DD-PBE0 run on GeSi2N4 (space group P2_1/m), In on the Si site (InSi) (site 1 of 2), 1 out of 8 finished: calculated largest spacing between adjacent energy levels near the Fermi level = 3.743 eV, net spin magnetisation per cell = 1 μB, maximum local spin moment = 0.254 μB
DSH run on CsPH (space group P1) finished: calculated largest spacing between adjacent energy levels near the Fermi level = 4.059 eV, calculated ε(lowest unoccupied) − ε(highest occupied) = 4.059 eV
HSE run on HfTaB4 (space group P6/mmm), (11-20) surface plane, t_film = 9.3 Å (remark: doubtful: it includes the strain energy of another functional's geometry) finished: surface energy σ = 2.89 J m-2
PBEsol+D3(BJ) run on Ga7NP2As4 (space group P1), neutral Ga vacancy (site 5 of 7), 28-atom cell, from the pure elements (remark: doubtful: it includes the strain energy of another functional's geometry) finished: formation energy = 3.87 eV
GGA-PBEsol run on Ir2AuZn3 (space group P4/mmm) finished: near-Fermi-level density of states (DOS, window half-width ≈ 0.4 eV) = 0.367 states/eV per atom
PET-MAD-S 1.6 (machine-learned potential) run on In6Al7 (space group R-3m) (remark: without LO-TO splitting) finished: top zone-centre optical mode = 352 cm-1
r²SCAN run on CaCoF4 (space group I4_1/a), (001) surface plane, t_film = 10.9 Å finished: net magnetic moment μ = 0.50 μ_B/atom
r²SCAN run on Ta2NbWC2 (space group P3m1), neutral missing Ta atom (VTa) (site 1 of 2), 24-atom supercell finished: average displacement of first-nearest-neighbor atoms away from the defect site = 0.059 Å, maximum atomic displacement in the host lattice = 0.084 Å